DFT results

DFT-PBEsol gives a (001)-oriented β-osmium tetraphosphide surface (thickness t = 4.7 Å) a surface energy σ of 1.77 J/m².

SG4 gives a (100) film of Pd8CuIn2 (about 13 Å thick (on the ordered crystal's own axes), with Sn for the outermost In) a workfunction of 4.41 eV.

r2SCAN+rVV10 gives Y substituting for Ca in CaB2C2 (I4/mcm) (1 in 8) a theoretical max. energy gap near EF of 0.586 eV and a theoretical occupied-unoccupied gap of 0.000 eV.

OFR2 predicts that Mg14ZnGa (P-6m2, #187) has a density of electronic states g(E) within roughly 0.4 eV on either side of the Fermi level of 0.366 states/eV per atom.

PBEsol+DMFT predicts that V2WMoTe8 (Pmm2, #25) has a max. long-lived d moment (PM state) of 0.736 μB and a largest instantaneous d-shell moment m_inst of 2.033 μB.

r2SCAN+rVV10 gives a (100)-oriented D022 TaNi3 surface (thickness t = 3.6 Å) a workfunction of 4.67 eV.

DFT-r2SCAN predicts that NbW4Mo5 (P4/mmm) has a density of electronic states g(E) within roughly 0.4 eV on either side of the Fermi level of 0.490 states/eV per atom.

DFT-r2SCAN predicts that a (10-10)-oriented Y2ZrN3 surface (P-3m1, #164) (thickness t = 11.6 Å) has a density of electronic states g(E) within roughly 0.2 eV on either side of the Fermi level of 0.246 states/eV per atom.

DFT (LDA) predicts that neutral H_i in Zn2PBr (I-42d, #122) (32-atom supercell) (remark: doubtful: the moment doesn't fit the electron count, so bands are partly filled on this k-mesh) has a net spin magnetic moment per cell of 0.815 μB and a highest spin magnetic moment among all atomic sites of 0.313 μB.

DFT-r2SCAN gives a (100)-oriented Zr3Se2 surface (I4/mmm, #139) (thickness t = 5.5 Å) an average nearest-neighbor distance of 2.697 Å, a film thickness (nucleus to nucleus) of 3.908 Å and a shortest interatomic contact of 2.643 Å.

DFT (LDA) predicts that the (010) surface of MnFeGe (Pmmn) (3.8 Å film) has a net magnetic moment μ of 1.86 μB/atom.

MACE-MPA-0 (machine-learned potential) predicts that neutral Si_Ge in Ti3Ni3Ge2Si (P-62m, #189) (27-atom simulation cell, with respect to the elemental phases) has a defect formation enthalpy ΔHf of -0.43 eV.

MVS predicts that Re_Al (4-fold site) in brownmillerite dicalcium aluminate (1 in every 8 substituted) has a net spin magnetic moment per cell of 1.988 μB and a highest spin magnetic moment among all atomic sites of 1.453 μB.

PBEsol+DMFT predicts that Zr_Ti (13-fold site) in Ti4MnCu (P4/mmm, #123) (1 in every 16 substituted) has a max. long-lived d moment (PM state) of 0.435 μB and a largest instantaneous d-shell moment m_inst of 1.880 μB.

SevenNet-l3i5 (machine-learned potential) predicts that Y3BiO4Se2 (Amm2, #38) has a shear sound speed (polycrystalline) of 1.709 km/s and a Debye temperature derived from elastic moduli of 217.9 K.

r2SCAN+SOC predicts that a (110)-oriented Pd8AgGa2 surface (C2/m, #12) (thickness t = 3.8 Å) (remark: doubtful: it includes the strain energy of another functional's geometry) has a surface energy σ of 1.59 J/m².